Simulation summary

With r²SCAN+rVV10, we obtain for the reaction 1/2 S2(g) → S(surface) on S-adsorbed Nb(110) (θ = 4.3 S/nm², initially adsorbate-free surface) (simulation cell with a 0.92 nm² cross-section parallel to the surface) (remark: this method missed its lab check) an avg. reaction energy, zero to current coverage of -4.43 eV and a mean reaction energy between 3.3 nm⁻² and this coverage of -4.39 eV.
With r²SCAN with half a core hole, we obtain for an O atom (neighbours Ga at 1.93 Å (which has 5 O), In at 2.05 Å (5 O), In at 2.17 Å (6 O)) in indium gallium oxide (amorphous, 1 In per 1 Ga) (non-defective cell, melt-quench realization 7, spectrum broadened by 1 eV, photon energies calibrated using the experimental ZnO peak) (remark: not checked against measurements; a learned potential made the glass) an O K-edge XAS peak cross-section (1st of 4 peaks) of 0.86 Mb, a σ_peak (O K-edge, 2nd of 4 peaks) of 0.96 Mb, a σ_abs at the 3rd of 4 O K-edge peaks of 0.97 Mb and an O K-edge absorption cross section at the 4th of 4 peaks of 0.37 Mb.
With PBEsol on HSE06 geometries, we obtain for a F dopant on a N site complexed with a B dopant on a Ga site in wurtzite gallium mononitride in P6₃mc (charge +1, spin 1/2, about C1 symmetry, nucleus: Ga with 3 N at 1.95 to 1.96 Å, with the most spin) (remark: this charge is never the stable one; the isotropic part lacks core polarization) a Fermi contact term for ⁶⁹Ga of 1839 MHz and a dipolar hyperfine coupling T(⁶⁹Ga) (A∥ = A_iso + 2T) of 68.1 MHz.
Calculations on an N atom (bonded to 3 Si, and to Zr of the surface) of intact adsorbed trisilylamine on bare m-ZrO₂(1̄11) surface (areal coverage of 0.75 per square nanometer) with PBEsol ΔSCF on r²SCAN+rVV10 geometries (remark: not checked against measurements; at best metastable, as a reacted form is lower) yield a N 1s binding energy shift relative to N bonded to 3 Si in gas-phase SiH₃(NSi₂H₆) of -1.45 eV.
Calculations on one impact of a neutral 50 eV Ar atom on TiN(100) surface without adsorbates (normal incidence (polar angle 0°), impact parameter 0.1 Å to the highest atom (N), 0.10 Å to top N and 0.10 Å to Ti 2.2 Å below the top, slab temperature 0 K, at the force maximum on the projectile) with r²SCAN (remark: not checked against measurements; one trajectory, not a mean) yield an E_pot relative to the resting slab plus the isolated projectile of 20.25 eV.
Calculations on a Ga atom (bonded to 4 O; 3.90 Å from the defect) at an O vacancy holding two H (charge 0; as two H on metals; the missing O was bonded to 2 In and 2 Ga; nearest metals Ga at 2.2 Å, In at 2.3 Å, In at 2.4 Å, Ga at 2.5 Å and In at 3.4 Å) in amorphous In-Ga-Zn oxide (In:Ga:Zn = 2:3:1) with HSE06 on r²SCAN geometries (remark: such values missed their lab check; a learned potential made the glass; the sign means little, as η is near 1) yield a nuclear quadrupole coupling constant C_Q of ⁷¹Ga of 15.9 MHz.
Calculations on a Ge atom (bonded to 1 O at 1.79 Å and 3 Ge at 2.47 to 2.51 Å; 1.5 Å from the defect's centre; 0.9 Å into the amorphous GeO2 from the interface) at an O vacancy (charge 0; 1.5 Å into the amorphous GeO2 from the interface) in a stack of GeO₂-on-germanium system with (001) substrate orientation with HSE06 ΔSCF (remark: atoms' shifts narrowly missed their lab check; one small model of the interface; includes this model's interface dipole) yield a Ge 2p core-level shift relative to the mean binding energy inside defect-free Ge of 0.80 eV.
Calculations on an O atom (bonded to 3 In and 1 Ga; 2.74 Å from the defect) at interstitial H (charge -1; as H on metal; nearest metals In at 1.7 Å, In at 2.1 Å, In at 2.9 Å, Ga at 3.0 Å and In at 3.6 Å) in indium gallium oxide (amorphous, 3 In per 1 Ga) with r²SCAN (remark: not checked against measurements; a learned potential made the glass; usually not the lowest form at this charge; includes a lasting rearrangement of the glass; without the cell's charged background, about 0.2 eV higher per unit of positive charge; with the core hole its sign may differ) yield an O 1s BE shift (initial state only) vs. mean O BE of the defect-free film of 0.09 eV and an O 1s binding energy shift in the initial-state approximation, relative to the same atom without the defect of -0.30 eV.
With r²SCAN on HSE06 geometries, we obtain for interstitial Rh in 4H-SiC in P63mc (4H polytype, charge +1, spin 1, about C3v symmetry, nucleus: Si with 4 C at 1.86 to 1.95 Å and 1 Rh at 2.57 Å, 2.57 Å from the atom with the most spin, mean of 3 alike) (remark: the ground state is unsure; the isotropic part lacks core polarization) an isotropic hyperfine interaction with the ²⁹Si nucleus of -12.7 MHz and an anisotropic ²⁹Si hyperfine constant b (A∥ = a + 2b) of 0.72 MHz.
With HSE06 on r²SCAN geometries, we obtain for an O atom (bonded to 2 In, 1 Ga and 1 Zn at 1.90 to 2.20 Å) in amorphous mixed oxide of indium, gallium and zinc in the atomic proportions 2:1:3 (pristine, quenched model 5) (remark: such values missed their lab check; a learned potential made the glass) a ¹⁷O C_Q of 2.89 MHz.
Calculations on the transition state for the gas-phase ligand-exchange reaction Sn(CH₃)₄ + SiH₂Cl₂ → Sn(CH₃)₃Cl + SiH₂ClCH₃ (singlet pathway) with ωB97X-D3(BJ) yield a length of the breaking Sn–C bond of 2.34 Å, a bond order (Mayer) of the Sn–C bond undergoing cleavage of 0.50, a length of the breaking Si–Cl bond of 2.24 Å, a bond order (Mayer) of the Si–Cl bond undergoing cleavage of 0.85, a bond-forming Sn···Cl distance of 3.42 Å and a Mayer bond order (MBO) of the Sn–Cl bond being formed of 0.09.
Calculations on the etch step (*O)3SiF + HF(g) + H2O(g) → (*O)2SiF2 + *OH + H2O(g) (HF breaking the Si-O back bond, with H2O as the proton's relay; biaxially strained by +4%) on α-cristobalite SiO2(101) with 4.9 single silanols per nm² (1.76 nm² cell) with ωB97M-V//r²SCAN+rVV10 (remark: r2SCAN+rVV10 missed its lab check on barriers) yield an intrinsic activation energy (relative to the adsorbed reactant) of 0.99 eV, a TS energy relative to separated reactants of -0.26 eV, a reverse barrier from the adsorbed products of 0.68 eV and a max_(i<j) (Ej − Ei) along the reaction path, including desorption of 0.99 eV.